Simulation summary

PBEsol predicts that InAl5GaP4Sb3 (Cm) has a bulk modulus of 66 GPa.
PBEsol predicts that intermetallic Cr2Ga (I4/mmm) has a bulk modulus of 211 GPa.
MACE-MPA-0 (machine-learned potential) gives YRu2AlSi (I4mm) a bulk modulus of 122 GPa.
PBEsol gives V4N2AsSb (P-6m2) a bulk modulus of 197 GPa.
HSE06 gives intermetallic Sc4Al3 (P6/mmm) a bulk modulus of 74 GPa.
PET-OMat-S (machine-learned potential) predicts that intermetallic Hf2InGa (P4/mmm) has a bulk modulus of 102 GPa.
PET-OMat-S+D3(BJ) (machine-learned potential) predicts that RbMg4P2As (P4/mmm) has a bulk modulus of 36 GPa.
PET-OMAD-S (machine-learned potential) gives LuTiGe4 (lutetium titanium germanide) (Amm2) a bulk modulus of 93 GPa.
rVV10 predicts that TiGeS2Se2 (P-3m1) has a bulk modulus of 39 GPa.
PET-MAD-S 1.6 (machine-learned potential) gives Ga5P4Sb (R3m) a bulk modulus of 71 GPa.
PBEsol gives Sc2GeTe (P6_3/mmc) a bulk modulus of 75 GPa.
PET-MAD-S 1.6 (machine-learned potential) predicts that In4GaN5 (indium gallium nitride) (R3m) has a bulk modulus of 145 GPa.